When Fm-3m CaO(100) on I4/mmm Ca4As2O(001) is calculated with r2SCAN+rVV10 with HSE06 band edges, the band offset VBM(film) − VBM(substrate) is -2.49 eV and the band offset CBM(film) − CBM(substrate) is 0.961 eV.
We ran DFT-r2SCAN on rhombohedral MgTa4N3 (R-3m) (partner: GaN(10-10)) and found that its Wad on GaN(10−10) (r2SCAN) is 2.10 J m-2 and its r2SCAN ratio of work of adhesion on GaN(10−10) to work of cohesion is 0.52.